DFT results

- uncovered (-111) face of HfO2 in the monoclinic phase, one impact of a neutral 25 eV F atom, perpendicular impact, aimed 0.80 Å laterally from an O atom lying 1.2 Å beneath the top and 1.59 Å from a Hf atom 1.2 Å beneath the top, 0 K slab: r2SCAN meta-GGA (remark: not checked against measurements; one trajectory, not a mean) lasting energy change of the relaxed slab holding the F and whatever left it, at rest, relative to the untouched slab and the free projectile -1.43 eV
- Si(100)-(2×1), with one F on each dimer atom, one impact of a neutral 25 eV Xe atom, incident along the normal, aimed at a point 0.1 Å from the highest Si atom, on a line that passes 0.59 Å from F 1.5 Å above the top and 0.10 Å from Si at the top, slab at 0 K: PBEsol on r2SCAN geometries (remark: not checked against measurements; one trajectory, not a mean) ΔE from the pre-impact slab and free projectile to the relaxed slab and everything that left it, at rest 5.84 eV
- β-Si3N4(0001) (clean, reconstructed surface), one impact of a neutral 5 eV O atom, perpendicular incidence, aimed at a spot 0.1 Å from the uppermost Si, trajectory missing an Si 0.6 Å below the top by 0.10 Å and an N at the top by 1.66 Å, substrate temperature 0 K: r2SCAN meta-GGA (remark: not checked against measurements; one trajectory, not a mean) lasting energy change of the relaxed slab holding the O and whatever left it, at rest, relative to the untouched slab and the free projectile -3.53 eV